Calculated properties

We ran r2SCAN on K3HoSi3O9 in Pmn21, No. 31 and found that its distance to the next valence band is 0.00 eV.
When Ca$_8$Rh$_3$Pd$_2$ in Cmmm, #65 is calculated with r2SCAN, the plasma frequency is 2.71 eV, the rms Fermi velocity is 3.66 ×10⁵ m/s, the resistivity times mean free path is 25.8 ×10⁻¹⁶ Ω m², the lowest plasma frequency is 2.50 eV, the highest plasma frequency is 2.85 eV and the resistivity times mean free path along best axis is 23.8 ×10⁻¹⁶ Ω m².
We ran r2SCAN+U on Rb$_2$Co$_2$O$_3$ in Pnma, #62 and found that its energy above hull is 17 meV/atom and its density is 3.92 g/cm³.
When CaYAuSe3 in P21/m is calculated with r2SCAN, the elastic constant (C11) is 75.2 GPa, the elastic constant (C12) is 32.5 GPa, the elastic constant (C13) is 40.7 GPa, the elastic constant (C22) is 116 GPa, the elastic constant (C23) is 31.1 GPa and the elastic constant (C33) is 74.2 GPa.